Task: estimate the r2SCAN+rVV10 result for the tetragonal polymorph of HfO2 (P42/nmc) with titanium replacing 6.25% of the host cations (clamped to the polar phase's (001) plane at 0% biaxial strain, in its own lowest orientation, one quasi-random Hf30Ti2O64 cell) (remark: the tetragonal cell is distorted, and is tetragonal only on average).
Answer: mean Born effective charge of Ti 5.17 e, mean Born effective charge of Hf 5.23 e and mean Born effective charge of O -2.62 e